Calculated properties

compound & symmetry & method & volume [Å3/atom] \\
\hline
Ca$_{2}$ScTaO$_{6}$ & I4/m, tetragonal & MACE-MPA-0 (machine-learned potential) & 12.7 \\
GaBNAs & P3m1, trigonal & DFT (r2SCAN) & 12.8 \\